DFT results

We ran WC on Mg2Cd2SSeTe2 (Pmm2) (remark: doubtful: it includes the strain energy of another functional's geometry) and found that its formation energy is -0.76 eV/atom.
When the (001) surface of WMo2 (Cmcm) (8.9 Å film) is calculated with EAM (force field), the surface energy is 2.32 J/m2.
When the (110) surface of Y2Sc2InN5 (I4/mmm) (4.7 Å film) is calculated with r2SCAN+rVV10, the ionization energy is 3.45 eV.
We ran r²SCAN on ordered Hf0.5Ti0.5N (P4/mmm) and found that its density of states within about 0.4 eV of the Fermi level is 0.402 states/eV per atom.
When Vac_C^× in 3C-SiC (supercell size: 54 atoms, chemical potential limit: Si-rich) is calculated with PET-OMAD-S (machine-learned potential), the formation energy is 2.81 eV.
When CuAu-ordered Al0.5Ga0.5As (P-4m2) is calculated with PBE, the bulk modulus is 64 GPa.
When CaAgP (P-62m) is calculated with PBE, the formation energy is -0.78 eV/atom.
When the (100) face of ordered PdGe0.5Si0.5 (Pmn2_1) (6.9 Å thick) is calculated with PBEsol, the work function is 4.56 eV.
We ran PBEsol+D3(BJ) on the (10-10) face of ordered Mg0.5Zn0.5Se (R-3m) (4.4 Å thick) and found that its ionization energy is 4.57 eV.
We ran r²SCAN on N_i^× in TaNb2N3 (P-6m2) (24 atoms per supercell) (remark: doubtful) and found that its density of states within about 0.4 eV of the Fermi level is 0.194 states/eV per atom.
When the (11-20) face of In2GaAs2Sb (P3m1) (6.5 Å thick) is calculated with PET-OMat-S (machine-learned potential), the surface energy is 0.38 J/m2.
When Ge_Ga (site 1 of 3) in ordered Ga0.375Al0.625N (Cm) (1-in-6 replacement) is calculated with LDA, the lattice constant a is 20.95 Å, the lattice constant b is 3.126 Å, the lattice constant c is 5.412 Å, the mean distance from the doped site to its 4 nearest neighbours is 1.951 Å and the change in volume per atom is 1.114 %.
When the (110) surface of zinc-blende AlP (F-43m) (3.9 Å film) is calculated with r2SCAN0, the theoretical smallest direct gap is 4.155 eV. Experimentally, bulk AlP (zincblende, F-43m) has a smallest direct gap of 3.63 eV (at zone centre, extrapolated to 0 K).
We ran PBE+D3(BJ) on a 2D form of GaTe (R3m) (1-layer slab) and found that its hole mass (harmonic mean over directions) is 2.092 m_e.
When In2GaS4 (P3m1) is calculated with PBEsol+D3(BJ), the theoretical band gap is 0.00 eV.
We ran LDA on the (100) face of CaPd2As2 (I4/mmm) (4.3 Å thick) and found that its work function is 4.42 eV.
When the (001) face of WPt (Pmma) (5.0 Å thick) is calculated with SevenNet-l3i5 (machine-learned potential), the surface energy is 1.50 J/m2.
When the (010) surface of ZrTiS4 (P21/m) (3.7 Å film) is calculated with PBE, the mean distance to the nearest neighbour is 2.324 Å, the distance between the film's outermost nuclei is 3.382 Å and the shortest distance between two atoms is 2.220 Å.
We ran PBEsol on As_Ge (next to 1 Ge and 3 Si) in ordered Ge0.4Si0.6 (C2/m) (1-in-12 replacement) and found that its substitution energy is 0.48 eV.
We ran r²SCAN on ordered Sn0.5Si0.5O2 (C222_1) and found that its volume is 16.1 Å³/atom.
When Hf3Zr2N5 (C2/m) is calculated with PET-MAD-S 1.6 (machine-learned potential) (remark: without LO-TO splitting), the highest zone-center phonon frequency is 507 cm-1.
When B2 HfRu (Pm-3m) is calculated with WC, the density of states within about 0.2 eV of the Fermi level is 0.225 states/eV per atom.
We ran PBE on the (10-10) face of 4H-ZnS (10.0 Å thick) and found that its ionization energy is 5.84 eV. Experiment gives ZnS (phase not stated) an ionisation energy of 7.5 eV.
We ran PBE on the (110) face of MoGeSi (I4mm) (4.6 Å thick) and found that its mean distance to the nearest neighbour is 2.528 Å, its distance between the film's outermost nuclei is 2.620 Å and its shortest distance between two atoms is 2.472 Å.
When B_Si (site 1 of 3) in GeSi5 (I-4m2) (1-in-25 replacement) is calculated with LDA (remark: doubtful: it includes the strain energy of another functional's geometry), the substitution energy is 0.86 eV.
We ran LDA on the (100) face of Pb2SnTiO6 (I4/m) (11.4 Å thick) and found that its ionization energy is 6.26 eV.
We ran PBEsol on the (11-20) surface of SiTiN2 (R-3m) (6.9 Å film) and found that its density of states within about 0.2 eV of the Fermi level is 0.376 states/eV per atom.
We ran PBEsol on Pb substituting for Al (site 1 of 3) in InGa2Al3N6 (P3m1) (1 in 9) and found that its substitution energy is 5.63 eV.
When In3Ga9TeSe2S9 (P31m) is calculated with PBE+D3(BJ), the density is 4.450 g/cm³, the mean distance to the nearest neighbour is 2.435 Å, the lattice constant a is 6.459 Å, the lattice constant c is 15.97 Å, the mean distance from Se to its 3 nearest neighbours is 2.445 Å and the mean distance from Te to its 3 nearest neighbours is 2.624 Å.
We ran PBEsol on Ga4As3N (P-43m) and found that its shear modulus (Hill average) is 43.82 GPa, its Young's modulus (Hill average) is 112.0 GPa and its energy of mixing from GaAs and GaN in the F-43m structure is 200.6 meV/atom.
We ran PBEsol on Cu2GaAlO4 (P-3m1) and found that its elastic constant C33 is 539.1 GPa, its elastic constant C44 is 33.43 GPa, its Poisson's ratio (Hill average) is 0.321, its longitudinal speed of sound in a polycrystal is 6.845 km/s, its transverse speed of sound in a polycrystal is 3.511 km/s and its elastic Debye temperature is 535.9 K.
We ran PBEsol on Na2K2H3Cl (I4/mmm) and found that its formation energy is -0.56 eV/atom.